V$_5$Ru (Cmmm)
functional: r2SCAN meta-GGA
volume: 13.2 Å³/atom

Cr$_2$GeN (R$\bar{3}$m)
functional: r2SCAN meta-GGA
volume: 11.9 Å³/atom

Ti$_2$Cr$_4$C$_3$As$_3$ (C2/c)
functional: r2SCAN meta-GGA
volume: 12.2 Å³/atom

La$_2$Ni$_3$IrSi$_4$ (P$\bar{4}$m2)
functional: r2SCAN meta-GGA
volume: 16.4 Å³/atom

Cs$_3$PaNp$_2$S$_6$ (C2/m)
functional: r²SCAN+rVV10
volume: 29.8 Å³/atom

YGaNpO$_6$ (P$\bar{3}$1c)
functional: r2SCAN meta-GGA
volume: 13.1 Å³/atom

Hf$_2$Co$_5$GaB$_2$ (P4/mbm)
functional: r2SCAN meta-GGA
volume: 11.2 Å³/atom

Yb$_5$O$_4$(SeO$_3$)$_2$Cl$_3$ (C2/m)
functional: r2SCAN meta-GGA
volume: 15.5 Å³/atom

SrCr2P2 (I4/mmm)
functional: r2SCAN meta-GGA
volume: 18.9 Å³/atom

BaAu$_2$SiS$_4$ (I222)
functional: r²SCAN+rVV10
volume: 24.0 Å³/atom

EuRhF$_6$ (Fm$\bar{3}$m)
functional: r2SCAN meta-GGA
volume: 18.6 Å³/atom

SrCa$_2$LaSe$_4$ (P2/m)
functional: r²SCAN+rVV10
volume: 27.3 Å³/atom

La7Ga3N2 (Cmmm)
functional: r2SCAN meta-GGA
volume: 26.2 Å³/atom

Hf4FeZn (P4/mcc)
functional: r2SCAN meta-GGA
volume: 19.0 Å³/atom

NaLiGaBr$_3$ (P2$_1$/m)
functional: r²SCAN+rVV10
volume: 27.5 Å³/atom

IrPd$_2$Pt (P4mm)
functional: r2SCAN meta-GGA
volume: 14.8 Å³/atom

NaAg$_2$PS$_4$ (I$\bar{4}$2m)
functional: r2SCAN meta-GGA
volume: 22.4 Å³/atom

V3C (Pnma)
functional: r2SCAN meta-GGA
volume: 10.9 Å³/atom

Ba$_2$CuOsO$_6$ (I4/mmm)
functional: r²SCAN+U
volume: 13.3 Å³/atom

MnPt$_5$Sb (P4/mmm)
functional: r2SCAN meta-GGA
volume: 16.9 Å³/atom

NpO$_2$(IO$_3$)$_2$ (P2$_1$/c)
functional: r²SCAN+rVV10
volume: 15.5 Å³/atom

Y6Ru2Ag (Immm)
functional: r2SCAN meta-GGA
volume: 25.6 Å³/atom

RhGa$_{12}$Al$_6$ (P$\bar{1}$)
functional: r2SCAN meta-GGA
volume: 17.7 Å³/atom

Cs2ThF6 (Immm)
functional: r2SCAN meta-GGA
volume: 21.8 Å³/atom